{"compound": "zinc-blende GaP", "space_group": "F-43m", "system": "N on P's site next to a vacancy of Ga, charge -1, spin 1, about C3v symmetry, nucleus: P with 4 Ga at 2.36 to 2.39 Å, 3.93 Å from the atom with the most spin, mean of 6 alike", "method": "HSE06", "remark": "the isotropic part lacks core polarization", "isotropic ³¹P hyperfine coupling a [MHz]": 14.9, "axial ³¹P hyperfine coupling b (A∥ = a + 2b) [MHz]": 7.76}